First-principles data

PbAl<sub>2</sub>SnO<sub>6</sub> [No. 146] was studied in HSE06, where its calculated band gap equals 2.48 eV.

The (10-11) surface of Cu2Al3 [R-3m] (7.3 Å film) was studied in EAM (force field), where its E<sub>surf</sub> equals 1.31 J m⁻².

HfTiSbP [P63mc] was studied in PBE, where its unit-cell edge length a equals 3.729 Å, its lattice parameter c equals 12.91 Å, its theoretical density equals 8.097 g/cm^3, its mean nearest-neighbour distance equals 2.585 Å and its smallest interatomic separation equals 2.470 Å.

Within HSE06@PBE, a two-dimensional (2D) nanosheet of cadmium dichloride [No. 166] (3-layer stack) is found to have an electron affinity χ of 3.90 eV.